DFT results

1. pair of neutral Cl and Zr atoms in vacuum, lowest electronic state obtained, classical binary collision, repulsive part of the potential only, energy in the centre-of-mass frame: scalar-relativistic r2SCAN (remark: not checked against measurements) momentum-transfer cross section (at 100 eV) 4.07 Å², momentum-transfer cross section (at 300 eV) 2.45 Å², momentum-transfer cross section (at 1000 eV) 1.20 Å², momentum-transfer cross section (at 3000 eV) 0.574 Å²
2. pair of neutral Mn and As atoms in vacuum, lowest electronic state obtained, classical binary collision, repulsive part of the potential only, energy in the centre-of-mass frame: scalar-relativistic r2SCAN (remark: not checked against measurements) momentum-transfer cross section (at 100 eV) 3.71 Å², momentum-transfer cross section (at 300 eV) 2.30 Å², momentum-transfer cross section (at 1000 eV) 1.19 Å², momentum-transfer cross section (at 3000 eV) 0.597 Å²
3. an isolated pair of neutral Ti and Co atoms, lowest electronic state found, classical scattering by the repulsive part of the potential, by centre-of-mass energy: scalar-relativistic PBE0 (remark: not checked against measurements) momentum-transfer cross section (at 100 eV) 2.85 Å², momentum-transfer cross section (at 300 eV) 1.79 Å², momentum-transfer cross section (at 1000 eV) 0.993 Å², momentum-transfer cross section (at 3000 eV) 0.508 Å²
4. an isolated pair of neutral Se and Ru atoms, lowest electronic state found, classical scattering by the repulsive part of the potential, by centre-of-mass energy: scalar-relativistic MP2 (remark: not checked against measurements; far from CCSD(T), as second order isn't enough) momentum-transfer cross section (at 100 eV) 4.40 Å², momentum-transfer cross section (at 300 eV) 2.88 Å², momentum-transfer cross section (at 1000 eV) 1.56 Å², momentum-transfer cross section (at 3000 eV) 0.829 Å²
5. pair of neutral Be and Rb atoms in vacuum, lowest electronic state obtained, classical binary collision, repulsive part of the potential only, energy in the centre-of-mass frame: scalar-relativistic LDA (remark: not checked against measurements) momentum-transfer cross section (at 100 eV) 2.40 Å², momentum-transfer cross section (at 300 eV) 1.20 Å², momentum-transfer cross section (at 1000 eV) 0.504 Å², momentum-transfer cross section (at 3000 eV) 0.192 Å²
6. pair of neutral V and Re atoms in vacuum, lowest electronic state obtained, classical binary collision, repulsive part of the potential only, energy in the centre-of-mass frame: scalar-relativistic MP2 (remark: not checked against measurements; far from CCSD(T), as second order isn't enough) momentum-transfer cross section (at 100 eV) 3.76 Å², momentum-transfer cross section (at 300 eV) 2.56 Å², momentum-transfer cross section (at 1000 eV) 1.50 Å², momentum-transfer cross section (at 3000 eV) 0.820 Å²
7. pair of neutral H and Mo atoms in vacuum, lowest electronic state obtained, classical binary collision, repulsive part of the potential only, energy in the centre-of-mass frame: scalar-relativistic PBE0 (remark: not checked against measurements) momentum-transfer cross section (at 100 eV) 1.09 Å², momentum-transfer cross section (at 300 eV) 0.512 Å², momentum-transfer cross section (at 1000 eV) 0.172 Å², momentum-transfer cross section (at 3000 eV) 0.0543 Å²
8. pair of neutral Rh and W atoms in vacuum, lowest electronic state obtained, classical binary collision, repulsive part of the potential only, energy in the centre-of-mass frame: scalar-relativistic PBE0 (remark: not checked against measurements) momentum-transfer cross section (at 100 eV) 4.75 Å², momentum-transfer cross section (at 300 eV) 3.25 Å², momentum-transfer cross section (at 1000 eV) 1.95 Å², momentum-transfer cross section (at 3000 eV) 1.11 Å²
9. pair of neutral H and F atoms in vacuum, lowest electronic state obtained, classical binary collision, repulsive part of the potential only, energy in the centre-of-mass frame: scalar-relativistic MP2 (remark: not checked against measurements) momentum-transfer cross section (at 100 eV) 0.362 Å², momentum-transfer cross section (at 300 eV) 0.156 Å², momentum-transfer cross section (at 1000 eV) 0.0423 Å²
10. pair of neutral Ti and Zn atoms in vacuum, lowest electronic state obtained, classical binary collision, repulsive part of the potential only, energy in the centre-of-mass frame: scalar-relativistic PBE0 (remark: not checked against measurements) momentum-transfer cross section (at 100 eV) 3.44 Å², momentum-transfer cross section (at 300 eV) 2.03 Å², momentum-transfer cross section (at 1000 eV) 1.05 Å², momentum-transfer cross section (at 3000 eV) 0.543 Å²
11. pair of neutral Mg and Xe atoms in vacuum, lowest electronic state obtained, classical binary collision, repulsive part of the potential only, energy in the centre-of-mass frame: scalar-relativistic ωB97M-V (remark: not checked against measurements) momentum-transfer cross section (at 100 eV) 4.25 Å², momentum-transfer cross section (at 300 eV) 2.38 Å², momentum-transfer cross section (at 1000 eV) 1.19 Å², momentum-transfer cross section (at 3000 eV) 0.555 Å²
12. an isolated pair of neutral Ar and Cu atoms, lowest electronic state found, classical scattering by the repulsive part of the potential, by centre-of-mass energy: scalar-relativistic PBE0 (remark: not checked against measurements) momentum-transfer cross section (at 100 eV) 3.15 Å², momentum-transfer cross section (at 300 eV) 1.85 Å², momentum-transfer cross section (at 1000 eV) 0.987 Å², momentum-transfer cross section (at 3000 eV) 0.476 Å²
13. pair of neutral Tc and Ru atoms in vacuum, lowest electronic state obtained, classical binary collision, repulsive part of the potential only, energy in the centre-of-mass frame: scalar-relativistic MP2 (remark: not checked against measurements; less sure, as one determinant describes the pair poorly; far from CCSD(T), as second order isn't enough) momentum-transfer cross section (at 100 eV) 4.36 Å², momentum-transfer cross section (at 300 eV) 2.98 Å², momentum-transfer cross section (at 1000 eV) 1.78 Å², momentum-transfer cross section (at 3000 eV) 0.957 Å²
14. pair of neutral Sb and Cs atoms in vacuum, lowest electronic state obtained, classical binary collision, repulsive part of the potential only, energy in the centre-of-mass frame: scalar-relativistic Hartree-Fock (remark: not checked against measurements) momentum-transfer cross section (at 100 eV) 6.41 Å², momentum-transfer cross section (at 300 eV) 3.94 Å², momentum-transfer cross section (at 1000 eV) 2.18 Å², momentum-transfer cross section (at 3000 eV) 1.15 Å²
15. an isolated pair of neutral Na and Ta atoms, lowest electronic state found, classical scattering by the repulsive part of the potential, by centre-of-mass energy: scalar-relativistic LDA (remark: not checked against measurements) momentum-transfer cross section (at 100 eV) 3.54 Å², momentum-transfer cross section (at 300 eV) 2.06 Å², momentum-transfer cross section (at 1000 eV) 1.07 Å², momentum-transfer cross section (at 3000 eV) 0.540 Å²
16. pair of neutral Cr and Zr atoms in vacuum, lowest electronic state obtained, classical binary collision, repulsive part of the potential only, energy in the centre-of-mass frame: scalar-relativistic r2SCAN (remark: not checked against measurements) momentum-transfer cross section (at 100 eV) 3.61 Å², momentum-transfer cross section (at 300 eV) 2.35 Å², momentum-transfer cross section (at 1000 eV) 1.33 Å², momentum-transfer cross section (at 3000 eV) 0.673 Å²